{"compound": "trigonal manganese palladium platinum oxide MnPdPtO6", "space_group": "No. 149", "method": "B3PW91", "remark": "doubtful: it includes the strain energy of another functional's geometry", "energy relative to the composition-weighted average of MnPd2O6 and MnPt2O6 in their P-31m forms [meV atom⁻¹]": -3.135}